DFT results

r2SCAN+rVV10 gives dicarbonyl(methylcyclopentadienyl)(nitrosyl)molybdenum adsorbed on bare Co(0001) (0.84 nm² cell) a d_min(C_molecule–Co_surface) of 1.87 Å, a d_min(N_molecule–Co_surface) of 1.88 Å, a d_min(Mo_molecule–Co_surface) of 2.62 Å, a Δd_max(N–O)/d_0 upon adsorption of 12 % and a Bader net charge of the adsorbate of -1.56 e.